crystal  symmetry  system  theory  result
La2Cu2P3  No. 2  -  DFT-PBEsol  electronic DOS in a window of about ±0.4 eV centered on the Fermi energy 0.182 states/eV per atom
HfTa5W6  C2/m  neutral O interstitial, 24-atom cell  DFT-r2SCAN  electronic DOS in a window of about ±0.4 eV centered on the Fermi energy 0.666 states/eV per atom
A15 Cr3Ir  -  Co_{Ir}, 25% Co doping  DFT-PBEsol  electronic DOS in a window of about ±0.4 eV centered on the Fermi energy 1.315 states/eV per atom
WFePd6  No. 123  V_{Pd}^{0} (next to 4 Fe and 8 Pd), 32-atom supercell  vdW-DF2  electronic DOS in a window of about ±0.4 eV centered on the Fermi energy 0.852 states/eV per atom; DOS spin polarization near EF -37.88 %; total spin magnetic moment of the cell 15.98 μ_B; maximum spin magnetic moment on a single atom 3.121 μ_B